The C<sub>O</sub>–V<sub>O</sub> center in monoclinic zirconium dioxide (charge 0, on the O site with 3 Zr at 2.05 to 2.16 Å and the O site with 4 Zr at 2.15 to 2.27 Å) was studied in DFT-r2SCAN (remark: such values missed their lab check), where its defect-induced change in the 1s binding energy of one oxygen atom 3.3 Å from the center of the defect (initial-state model, relative to the perfect crystal) equals 0.06 eV, its defect-induced change in the 1s binding energy of one oxygen atom 3.4 Å from the center of the defect (initial-state model, relative to the perfect crystal) equals 0.14 eV, its defect-induced change in the 1s binding energy of one oxygen atom 4.0 Å from the center of the defect (initial-state model, relative to the perfect crystal) equals 0.17 eV, its defect-induced change in the 1s binding energy of one oxygen atom 4.8 Å from the center of the defect (initial-state model, relative to the perfect crystal) equals -0.27 eV, its defect-induced change in the 1s binding energy of one oxygen atom 5.0 Å from the center of the defect (initial-state model, relative to the perfect crystal) equals 0.36 eV and its defect-induced change in the 1s binding energy of one oxygen atom 5.1 Å from the center of the defect (initial-state model, relative to the perfect crystal) equals 0.25 eV.
Within DFT-r2SCAN, N on O's site next to a vacancy of O in cubic Y2O3 [Ia-3] (charge +1) (remark: such values missed their lab check) is found to have a defect-induced change in the 1s binding energy of one oxygen atom 4.3 Å from the center of the defect (initial-state model, relative to the perfect crystal) of 0.12 eV, a defect-induced change in the 1s binding energy of one oxygen atom 4.4 Å from the center of the defect (initial-state model, relative to the perfect crystal) of 0.15 eV, a defect-induced change in the 1s binding energy of one oxygen atom 5.1 Å from the center of the defect (initial-state model, relative to the perfect crystal) of 0.58 eV, a defect-induced change in the 1s binding energy of one oxygen atom 5.2 Å from the center of the defect (initial-state model, relative to the perfect crystal) of 0.50 eV and a defect-induced change in the 1s binding energy of one oxygen atom 5.9 Å from the center of the defect (initial-state model, relative to the perfect crystal) of 0.52 eV.
Within DFT-r2SCAN, Sn on Hf's site next to interstitial O in monoclinic HfO2 [P21/c] (charge -2) (remark: such values missed their lab check) is found to have a defect-induced change in the 1s binding energy of one oxygen atom 3.1 Å from the center of the defect (initial-state model, relative to the perfect crystal) of -0.45 eV, a defect-induced change in the 1s binding energy of one oxygen atom 3.2 Å from the center of the defect (initial-state model, relative to the perfect crystal) of -0.56 eV, a defect-induced change in the 1s binding energy of one oxygen atom 3.3 Å from the center of the defect (initial-state model, relative to the perfect crystal) of -0.42 eV, a defect-induced change in the 1s binding energy of one oxygen atom 3.4 Å from the center of the defect (initial-state model, relative to the perfect crystal) of -0.03 eV, a defect-induced change in the 1s binding energy of one oxygen atom 3.6 Å from the center of the defect (initial-state model, relative to the perfect crystal) of -0.56 eV and an initial-state O 1s core-level binding-energy shift relative to the perfect crystal (single atom 3.7 Å from the defect center, lower value of the 2 inequivalent sites at that distance) of -0.65 eV.
S on O's site next to S on O's site in wurtzite ZnO [P63mc] (charge +2) was studied in DFT-r2SCAN (remark: such values missed their lab check), where its initial-state O 1s core-level binding-energy shift relative to the perfect crystal (single atom 3.0 Å from the defect center, lower value of the 2 inequivalent sites at that distance) equals 0.65 eV, its initial-state O 1s core-level shift (CLS, binding-energy scale) from pristine bulk for one atom in the shell 3.0 Å from the defect center, higher in value of the shell's 2 site classes equals 0.72 eV, its O 1s core-electron binding energy shift ΔCEBE referenced to defect-free bulk (initial-state model, mean of 2 atoms at a distance of 3.1 Å from the defect centre) equals 0.95 eV, its O 1s core-electron binding energy shift ΔCEBE referenced to defect-free bulk (initial-state model, mean of 2 atoms at a distance of 3.6 Å from the defect centre) equals 0.68 eV and its defect-induced change in the 1s binding energy of one oxygen atom 3.7 Å from the center of the defect (initial-state model, relative to the perfect crystal) equals 0.77 eV.
Bi<sub>Sn</sub> in cassiterite (tin dioxide) (charge -1) was studied in DFT-r2SCAN (remark: such values missed their lab check), where its O 1s core-electron binding energy shift ΔCEBE referenced to defect-free bulk (initial-state model, mean of 2 atoms at a distance of 2.2 Å from the defect centre) equals -0.70 eV, its O 1s core-electron binding energy shift ΔCEBE referenced to defect-free bulk (initial-state model, mean of 4 atoms at a distance of 2.3 Å from the defect centre) equals -0.85 eV and its O 1s core-electron binding energy shift ΔCEBE referenced to defect-free bulk (initial-state model, mean of 4 atoms at a distance of 3.6 Å from the defect centre) equals -0.24 eV.
The C<sub>O</sub>–F<sub>O</sub> center in ordered Hf<sub>0.5</sub>Zr<sub>0.5</sub>O<sub>2</sub> [Pc, #7] (polar orthorhombic phase, Hf and Zr in alternate (001) planes, charge +1, on the O site with 2 Zr at 2.04 to 2.16 Å and 1 Hf at 2.13 Å and the O site with 2 Hf at 2.04 to 2.13 Å and 1 Zr at 2.17 Å) was studied in DFT-r2SCAN (remark: such values missed their lab check), where its defect-induced change in the 1s binding energy of one oxygen atom 1.9 Å from the center of the defect (initial-state model, relative to the perfect crystal) equals 1.41 eV, its initial-state O 1s core-level binding-energy shift relative to the perfect crystal (single atom 2.6 Å from the defect center, lower value of the 2 inequivalent sites at that distance) equals 0.20 eV, its initial-state O 1s core-level shift (CLS, binding-energy scale) from pristine bulk for one atom in the shell 2.6 Å from the defect center, higher in value of the shell's 2 site classes equals 0.45 eV, its defect-induced change in the 1s binding energy of one oxygen atom 3.1 Å from the center of the defect (initial-state model, relative to the perfect crystal) equals 0.33 eV, its defect-induced change in the 1s binding energy of one oxygen atom 3.2 Å from the center of the defect (initial-state model, relative to the perfect crystal) equals 0.28 eV and its defect-induced change in the 1s binding energy of one oxygen atom 3.3 Å from the center of the defect (initial-state model, relative to the perfect crystal) equals 0.01 eV.
Within DFT-r2SCAN, Hf<sub>Al</sub> in corundum (aluminum oxide) (charge -1) (remark: such values missed their lab check) is found to have an O 1s core-electron binding energy shift ΔCEBE referenced to defect-free bulk (initial-state model, mean of 3 atoms at a distance of 2.0 Å from the defect centre) of -0.18 eV, an O 1s core-electron binding energy shift ΔCEBE referenced to defect-free bulk (initial-state model, mean of 3 atoms at a distance of 2.2 Å from the defect centre) of -0.30 eV, an O 1s core-electron binding energy shift ΔCEBE referenced to defect-free bulk (initial-state model, mean of 3 atoms at a distance of 3.2 Å from the defect centre) of -0.11 eV and an O 1s core-electron binding energy shift ΔCEBE referenced to defect-free bulk (initial-state model, mean of 3 atoms at a distance of 5.2 Å from the defect centre) of -1.22 eV.
Within DFT-r2SCAN, Al<sub>Mg</sub> in MgO (magnesium oxide) (charge +1) (remark: such values missed their lab check) is found to have an O 1s core-electron binding energy shift ΔCEBE referenced to defect-free bulk (initial-state model, mean of 6 atoms at a distance of 2.0 Å from the defect centre) of 0.80 eV.